formula  space group  method  remark  ΔE_f [eV/atom]
AsTlF6  R-3  RPA@r2SCAN  doubtful: it includes the strain energy of another functional's geometry  -1.84
intermetallic PdAu4  Immm  PET-OMAD-S (machine-learned potential)  -  -0.06
Mo2TiSSe5  P3m1  HSE06  doubtful: it includes the strain energy of another functional's geometry  -0.71
intermetallic Ti2VAu  P42/mmc  HSE06  -  -0.23